## C4HN5 in #14
rVV10 results
conduction-band effective mass: 2.40 m_0

## C1 O2 in #205
r2SCAN+rVV10 results
conduction-band effective mass: 0.71 m_0

## Ag1 F4 Sc1 in #123
LDA results
conduction-band effective mass: 0.60 m_0

## Bi2 Ge3 Te6 in #166, [1-100], [0001] shear strain component = +5.4%
r2SCAN+rVV10 results
conduction-band effective mass: 0.14 m_0

## Ge2TeS3 in C2, +1% uniaxial strain along [010]
revTPSS results
conduction-band effective mass: 0.47 m_0

## Mg1 S4 Te1 Zn4 in #44
r2SCAN results
conduction-band effective mass: 0.20 m_0

## Al3 As6 Ga2 In1 in #156, [11-20] axis strained uniaxially by -0.8%
PBEsol results
conduction-band effective mass: 0.06 m_0

## LaYO2Te in I4mm, -2.4% biaxial strain in the (001) plane, other dimensions held
PBEsol results
conduction-band effective mass: 7.15 m_0

## Ba4 Ga6 O12 S1 in #217, lattice fixed to that of Sr4Ga6O12S
r2SCAN results
conduction-band effective mass: 0.43 m_0

## Cl3 Rb1 Sr1 in #148
r2SCAN results
conduction-band effective mass: 0.46 m_0

## CaPbSeO6 in P312
r2SCAN results
conduction-band effective mass: 0.41 m_0

## YAlCO in R-3m
LAK results
conduction-band effective mass: 0.41 m_0